Calculated properties

Compound & System & Method & Remark & Result \\
\hline
wurtzite GaN with Y on 16.7% of the cation sites & (0001) film at +3% biaxial strain, one quasi-random Ga40Y8N48 cell & PBEsol & not checked against measurements & static permittivity perpendicular to c (at fixed strain) 12.24; static permittivity along c (at fixed strain) 14.68 \\
cyclo[C(CH$_3$)(SiH$_2$)CHCHCHCH] adsorbate on PtSi(011) with Si termination (axes b < a < c) & - & optB88-vdW//rev-vdW-DF2 & the same calculation in rev-vdW-DF2 missed its lab check & formation energy (against CH4(g), SiH4(g) and H2(g)) 4.25 eV \\